Simulation summary

| Formula | Space group | Case | Method | Result |
|---|---|---|---|---|
| WTa3O8 | Cmmm, no. 65 | +3% biaxial strain in (001), no Poisson relaxation | PBE | mean NN distance 2.077 Å; shortest bond length from Ta to its first coordination sphere 2.087 Å; longest Ta bond length in the first coordination shell 2.124 Å |
| TiIrSi2 | P2_1/m, no. 11 | +2% biaxial strain in (001), no Poisson relaxation | r2SCAN | mean NN distance 2.470 Å; shortest bond length from Ir to its first coordination sphere 2.456 Å; longest Ir bond length in the first coordination shell 2.639 Å |
| TaNb4N5 | P-6m2, no. 187 | +2.4% biaxial strain in (11-20), no Poisson relaxation | r2SCAN | mean NN distance 2.257 Å; shortest bond length from Ta to its first coordination sphere 2.252 Å; longest Ta bond length in the first coordination shell 2.277 Å |
| La2ScInO6 | P2_1/c, no. 14 | under +2.25% shear between [010] and [001] | PBE | mean NN distance 2.190 Å; shortest bond length from La to its first coordination sphere 2.379 Å; longest La bond length in the first coordination shell 3.047 Å |